{"compound": "copper cadmium aluminum oxide CuCdAlO3", "space_group": "Cm, No. 8", "method": "r²SCAN", "⟨d⟩ from the O site to its 4 NNs [Å]": 2.042}